Computed values

At the r2SCAN+rVV10 level, the reaction Zn-O + H2S → Zn-SH + H-O of one molecule with one Zn-O bond in non-crystalline InGaZnO₄ (at one 1.92 Å bond picked as typical, with the attacked Zn bonded to 4 O, and the leaving O to 1 Ga, 1 Zn and 1 In at angles of 110° and 113° to the bond, with the molecule beside it, before it reacts) (remark: a learned potential made the glass; other bonds change too) shows a Bader effective charge of the Zn being attacked of 1.19 e, a QTAIM charge of the leaving O atom of -1.28 e, a net Bader charge on the reacting molecule's S of 0.13 e and a QTAIM charge of the transferred H atom of 0.09 e.